Calculated properties

When monoclinic NbMoNi$_{4}$Si$_{6}$ in #6 is calculated with MS-B86bl (remark: doubtful: the cell and its end members may not have kept one structure), the mixing enthalpy with respect to R3m MoNi$_{2}$Si$_{3}$ and R3m NbNi$_{2}$Si$_{3}$ is -3.750 meV atom⁻¹.